formula & space group & case & functional & remark & result \\
\hline
Cs2Se4TlV & I-42m, no. 121 & -2.25% uniaxial strain along [110], other dimensions held & LDA & - & energy difference ΔE with respect to the unstrained lattice 1.543 meV atom⁻¹; σ (uniaxial, tension positive) -0.641 GPa \\
rhombohedral BaTiO3 & R3m & +2.25% uniaxial strain along [11-20], other dimensions held & BEEF-vdW & - & energy difference ΔE with respect to the unstrained lattice 4.011 meV atom⁻¹; σ (uniaxial, tension positive) 4.424 GPa \\
O12Pb3Sr4Zr & P-1, no. 2 & +1.6% biaxial strain in the (010) plane & r2SCAN+SOC & - & energy difference ΔE with respect to the unstrained lattice 5.077 meV atom⁻¹; mean biaxial stress (tension positive) 3.435 GPa \\
wolframite-type scandium orthotantalate & - & -3% uniaxial strain along [010] & r2SCAN & - & energy difference ΔE with respect to the unstrained lattice 5.907 meV atom⁻¹; σ (uniaxial, tension positive) -5.404 GPa \\
GeSi3Sn2 & I-4m2, no. 119 & +3% biaxial strain in the (001) plane & GFN1-xTB (tight binding) & - & energy difference ΔE with respect to the unstrained lattice 11.29 meV atom⁻¹; mean biaxial stress (tension positive) 2.266 GPa \\
CdI2-type stannic selenide & - & +4.5% shear strain between [11-20] and [1-100] & LDA & - & energy difference ΔE with respect to the unstrained lattice 5.991 meV atom⁻¹; τ_shear 1.734 GPa \\
Ag2Br4Pb & C2/m, no. 12 & +1.5% biaxial strain in the (010) plane, other dimensions held & GFN1-xTB (tight binding) & doubtful: it relaxed to a cell whose proportions differ from the given one's by over 8% & energy difference ΔE with respect to the unstrained lattice 2.638 meV atom⁻¹; mean biaxial stress (tension positive) 0.887 GPa \\
rock-salt aluminium nitride & - & -2.4% biaxial strain in the (001) plane & r2SCAN+D3(BJ)-ATM & - & energy difference ΔE with respect to the unstrained lattice 17.00 meV atom⁻¹; mean biaxial stress (tension positive) -14.65 GPa \\
CaWO4 & I41/a & -0.75% biaxial strain in the (001) plane & r2SCAN & - & energy difference ΔE with respect to the unstrained lattice 0.868 meV atom⁻¹; mean biaxial stress (tension positive) -1.448 GPa \\
AgAu4Ni & P4/mmm, no. 123 & +3% shear strain between [100] and [001] & MACE-MPA-0 (machine-learned potential) & - & energy difference ΔE with respect to the unstrained lattice 1.922 meV atom⁻¹; τ_shear 1.222 GPa \\
ordered Cd0.25Zn0.75S0.75Te0.25 & P3m1, no. 156 & +0.75% uniaxial strain along [1-100] & PET-MAD-S 1.6 (machine-learned potential) & - & energy difference ΔE with respect to the unstrained lattice 0.273 meV atom⁻¹; σ (uniaxial, tension positive) 0.509 GPa \\
MgS4W & P2/c, no. 13 & -3% biaxial strain in the (100) plane & PET-MAD-S 1.6 (machine-learned potential) & - & energy difference ΔE with respect to the unstrained lattice 14.45 meV atom⁻¹; mean biaxial stress (tension positive) -3.938 GPa \\
ordered Sc0.5In0.25Al0.25N & P2/m, no. 10 & +1.2% uniaxial strain along [100] & PBEsol & - & energy difference ΔE with respect to the unstrained lattice 1.529 meV atom⁻¹; σ (uniaxial, tension positive) 3.786 GPa \\
AcCuOTe & P4/nmm, no. 129 & -1% biaxial strain in the (001) plane & PBEsol & - & energy difference ΔE with respect to the unstrained lattice 1.607 meV atom⁻¹; mean biaxial stress (tension positive) -1.239 GPa \\
monoclinic disilver carbonate & - & +1.5% shear strain between [001] and [010] & r2SCAN+rVV10+SOC & - & energy difference ΔE with respect to the unstrained lattice 0.238 meV atom⁻¹; τ_shear 0.423 GPa \\
Ca2LaTaO6 & R-3 & +1.6% biaxial strain in the (0001) plane & MACE-MPA-0 (machine-learned potential) & - & energy difference ΔE with respect to the unstrained lattice 6.506 meV atom⁻¹; mean biaxial stress (tension positive) 4.286 GPa \\
H2S3SeY2 & Pm, no. 6 & +1.5% uniaxial strain along [010], other dimensions held & optB88-vdW & - & energy difference ΔE with respect to the unstrained lattice 1.169 meV atom⁻¹; σ (uniaxial, tension positive) 1.140 GPa \\
NbRuSb half-Heusler & - & -3.6% biaxial strain in the (001) plane, other dimensions held & MACE-MPA-0 (machine-learned potential) & - & energy difference ΔE with respect to the unstrained lattice 96.81 meV atom⁻¹; mean biaxial stress (tension positive) -23.88 GPa \\
GeSi2 & I41/amd & +2.4% biaxial strain in the (001) plane, other dimensions held & Tersoff (force field) & - & energy difference ΔE with respect to the unstrained lattice 14.68 meV atom⁻¹; mean biaxial stress (tension positive) 4.470 GPa \\
NiCuTe & F-43m & -3% biaxial strain in the (001) plane & PET-OMat-S (machine-learned potential) & - & energy difference ΔE with respect to the unstrained lattice 6.051 meV atom⁻¹; mean biaxial stress (tension positive) -1.916 GPa \\
Ga2S2Se & Cc & -1% biaxial strain in the (001) plane & PBEsol & - & energy difference ΔE with respect to the unstrained lattice 0.943 meV atom⁻¹; mean biaxial stress (tension positive) -0.696 GPa \\
BiFTe & P3m1, no. 156 & +0.8% uniaxial strain along [11-20] & r2SCAN+D3(BJ)-ATM+SOC & - & energy difference ΔE with respect to the unstrained lattice 0.303 meV atom⁻¹; σ (uniaxial, tension positive) 0.479 GPa \\
ordered K0.5Rb1.5PdH2 & Amm2, no. 38 & -2.4% uniaxial strain along [010], other dimensions held & r2SCAN & - & energy difference ΔE with respect to the unstrained lattice 1.651 meV atom⁻¹; σ (uniaxial, tension positive) -0.998 GPa \\
AgTi2 & I4/mmm, no. 139 & -1.5% uniaxial strain along [001], other dimensions held & EAM (force field) & - & energy difference ΔE with respect to the unstrained lattice 1.547 meV atom⁻¹; σ (uniaxial, tension positive) -1.878 GPa \\
ordered PbSe0.8Te0.2 & R-3m, no. 166 & +2% biaxial strain in the (0001) plane & r2SCAN & - & energy difference ΔE with respect to the unstrained lattice 5.276 meV atom⁻¹; mean biaxial stress (tension positive) 1.363 GPa \\
tristrontium aluminate & I4/mmm, no. 139 & +1.6% biaxial strain in the (001) plane & rigid-ion Morse (force field) & - & energy difference ΔE with respect to the unstrained lattice 5.355 meV atom⁻¹; mean biaxial stress (tension positive) 3.984 GPa \\
Pt4Ti3 & I4/mmm, no. 139 & -1.6% uniaxial strain along [100] & MEAM (force field) & - & energy difference ΔE with respect to the unstrained lattice 0.461 meV atom⁻¹; σ (uniaxial, tension positive) -0.513 GPa \\
brookite TiO2 & Pbca & +1.6% uniaxial strain along [001] & GFN1-xTB (tight binding) & - & energy difference ΔE with respect to the unstrained lattice 1.441 meV atom⁻¹; σ (uniaxial, tension positive) 2.962 GPa \\
CaMg2Sb2 & P-3m1, no. 164 & +1.5% uniaxial strain along [11-20] & SG4 & - & energy difference ΔE with respect to the unstrained lattice 1.253 meV atom⁻¹; σ (uniaxial, tension positive) 0.979 GPa \\
ordered In0.8Al0.2N & R3m, no. 160 & -4.5% uniaxial strain along [1-100] & PBEsol & - & energy difference ΔE with respect to the unstrained lattice 14.06 meV atom⁻¹; σ (uniaxial, tension positive) -6.519 GPa \\
As3Ga7N2P2 & R3m, no. 160 & -0.75% biaxial strain in the (0001) plane & PET-OMat-S (machine-learned potential) & - & energy difference ΔE with respect to the unstrained lattice 1.147 meV atom⁻¹; mean biaxial stress (tension positive) -1.259 GPa \\
Bi2In2S5O & P1 & -1.5% biaxial strain in the (010) plane & r2SCAN & - & energy difference ΔE with respect to the unstrained lattice 3.160 meV atom⁻¹; mean biaxial stress (tension positive) -1.452 GPa \\